Computed values

Calculations on BeSiSb2 (space group Fdd2) with HSE06 hybrid DFT yield a calculated energy band gap of 0.98 eV.
Calculations on C14H14N4O6 (space group P-1) (under uniaxial strain of +2.4% in the [010] direction) with HSE06+D3 yield a calculated energy band gap of 3.54 eV.
Calculations on Al4Cu3Pt (space group Im-3m) with r2SCAN meta-GGA yield a calculated energy band gap of 0.00 eV.
Calculations on Ba3Zn2Sn4 (space group C2/m) (+1% biaxial strain in the (001) plane) with HSE06 hybrid DFT yield a calculated energy band gap of 0.00 eV.
With HSE06 hybrid DFT, we obtain for CaGaSn (space group P63/mmc) (at 3 GPa) a calculated energy band gap of 0.00 eV.
With TPSS, we obtain for Pt2TeSe (space group P4/mmm) a calculated energy band gap of 0.00 eV.
Calculations on Ta2TiW2C5 (space group R3m) with WC yield a calculated energy band gap of 0.00 eV.
Calculations on PdIn2 (space group Fm-3m) with AM05 yield a calculated energy band gap of 0.00 eV.
With r2SCAN+rVV10, we obtain for C4H16B5NO11 (space group P1) (-0.75% biaxial strain in the (001) plane) (remark: doubtful: the cell isn't fully relaxed) a calculated energy band gap of 6.03 eV.
Calculations on Au2Ge3 (space group P63/mmc) with DFT-LDA yield a calculated energy band gap of 0.00 eV.
Calculations on Hf2Sn3S4Se6 (space group P3m1) (+1.5% biaxial strain in the (0001) plane, other dimensions held) with HSE06+D3(BJ) yield a calculated energy band gap of 1.28 eV.
Calculations on Ge3Si3C2 (space group Pm) ((001) plane strained biaxially by +0.5%) with HSE06 hybrid DFT yield a calculated energy band gap of 0.00 eV.
With LAK, we obtain for InSbSTe2 (space group Cm) a calculated energy band gap of 0.00 eV.
With GW (G0W0@HSE06), we obtain for CuNCO (space group P21/m) ((001) plane strained biaxially by -1.5%) a calculated energy band gap of 4.99 eV.
Calculations on silver aluminium diselenide (AgAlSe2) (space group Ibam) with DFT (PBEsol) yield a calculated energy band gap of 1.62 eV. Experimentally, AgAlSe2 (chalcopyrite, I-42d) has a band gap of 2.55 eV.
Calculations on Ga5CoU (space group P4/mmm) ((001) plane strained biaxially by +1%) with HSE06 hybrid DFT yield a calculated energy band gap of 0.00 eV. When unstrained Ga5CoU (P4/mmm) is measured, the band gap is 0 eV (a metal, no gap).
With DD-RSH-CAM, we obtain for ilmenite-type ZnTiO3 (space group R-3) (+1% uniaxial strain along [0001], other dimensions held) a calculated energy band gap of 5.98 eV. Experiment gives unstrained ZnTiO3 (R-3) a band gap of 3.1 eV.
With BEEF-vdW, we obtain for CuCa2Ge2 (space group C2/m) a calculated energy band gap of 0.00 eV.
Calculations on AuCaBa2 (space group Pmmn) ((100) plane strained biaxially by -2.4%) with OFR2 yield a calculated energy band gap of 0.00 eV.
Calculations on TiMg2SiN4 (space group Pmc21) with DFT (PBEsol) yield a calculated energy band gap of 2.25 eV.
With DFT-LDA, we obtain for Ag2ZnSiS4 (space group Pc) (at 6 GPa) a calculated energy band gap of 1.76 eV. Measurements on Ag2ZnSiS4 (monoclinic, Pc) at ambient pressure find a band gap of 3.28 eV (direct).
Calculations on Ba2C2I (space group C2/c) with DFT (PBEsol) yield a calculated energy band gap of 0.00 eV.
With HISS, we obtain for Ni2Sr2As2N (space group C2/m) (under uniaxial strain of +1% in the [001] direction) a calculated energy band gap of 0.00 eV.
With DD-PBE0, we obtain for Sn2H7N3O2 (space group P-1) a calculated energy band gap of 5.00 eV.